DFT results

orthorhombic W2C by GGA-PBEsol -> first-shell C bond distance (max.) 2.114 angstrom